DFT results

r²SCAN+U+rVV10 run on NaTlFe2I8 [No. 12] finished: electron effective mass along the b axis = 14 m_0, conduction-band effective mass at 12° from [101] = 22 m_0, conduction-band effective mass at 22° from [10−1] = 34 m_0
r2SCAN run on BaSn4 [No. 63] finished: 5d-projected local density of states at the Fermi level per eV per barium atom = 0.37, 5s-projected local density of states at the Fermi level per eV per tin atom = 0.068, 5p-projected local density of states at the Fermi level per eV per tin atom = 0.43
r²SCAN+rVV10 run on K2Ag2SnSe4 [No. 13] finished: hole effective mass perpendicular to the ab plane = 0.99 m_0, mh* along b = 1.5 m_0, effective mass of holes in the a direction = 1.8 m_0
r2SCAN run on Sc2NH2 [P-3m1] finished: Sc 3d PDOS per atom integrated over occupied states = 1.7, occupied Sc 3d band center relative to the Fermi level = -3.28 eV, N 2p PDOS per atom integrated over occupied states = 4.2, occupied N 2p band center relative to the Fermi level = -3.78 eV, H 1s PDOS per atom integrated over occupied states = 1.3, occupied H 1s band center relative to the Fermi level = -5.40 eV
r²SCAN+rVV10 run on NaNdGa4Se8 [Fddd] finished: electron DOS mass mde = 0.68 m_0, conduction band effective density of states Nc at 300 K = 1.4e+19 cm^-3, gap to the next-higher conduction band = 0.45 eV, effective hole mass = 1.0 m_0, density-of-states mass md* for holes = 2.1 m_0, effective density of states in the valence band at 300 K = 7.6e+19 cm^-3
r2SCAN run on Ti4AsPN2 [No. 187] finished: real permittivity ε′ at 633 nm = 1.9, imaginary permittivity ε″ at 633 nm = 23
r²SCAN+rVV10 run on TaMoSb [No. 129] finished: heat of formation = -0.1 eV/atom
r²SCAN+rVV10 run on C18H14BrN3O2 [No. 2] finished: energy above the hull (EAH) = 266 meV/atom, cohesive energy Ec = 5.16 eV/atom, crystallographic density Dx = 1.72 g/cc
r2SCAN run on SrPd2Ag [R-3m] finished: volume per atom = 20 Å3/atom
r²SCAN+rVV10 shifted to the HSE06 gap run on SiSe [Cmc21] finished: na(589 nm) = 3.02, refractive index nb at 589 nm = 2.90, refractive index for 589 nm light polarised parallel to the c-axis = 2.38
r2SCAN run on HfCuAu4 [C2/m] finished: wavelength at the reflectance minimum = 600 nm, reflectance at the dip = 41 %
r2SCAN run on TbErAg2Se4 [No. 35] finished: electron DOS mass mde = 0.44 m_0, conduction band effective density of states Nc at 300 K = 7.4e+18 cm^-3, gap to the next-higher conduction band = 0.23 eV, effective hole mass = 0.59 m_0, density-of-states mass md* for holes = 0.57 m_0, effective density of states in the valence band at 300 K = 1.1e+19 cm^-3
r2SCAN run on Ti6Pt7Al16 [Fm-3m] finished: ħω_p = 2.71 eV, vF,rms = 3.62 ×10⁵ m/s, ρ0λ product = 28.9 ×10⁻¹⁶ Ω m²
r2SCAN run on AgInSn3 [No. 12], 119Sn Mössbauer resonance finished: ⟨δ⟩ relative to CaSnO3 or SnO2 = 2.71 mm/s
r2SCAN run on Tb9Sb5O5 [No. 85] finished: interband imaginary permittivity ε″ at 3 eV = 9.0, interband imaginary permittivity ε″ at 5 eV = 8.8
r²SCAN+rVV10 run on C26H20N4O18Tb2 [No. 2] finished: electron DOS mass mde = 6.5 m_0, conduction band effective density of states Nc at 300 K = 4.2e+20 cm^-3, gap to the next-higher conduction band = 0.00 eV, effective hole mass = 32 m_0, density-of-states mass md* for holes = 16 m_0, effective density of states in the valence band at 300 K = 1.6e+21 cm^-3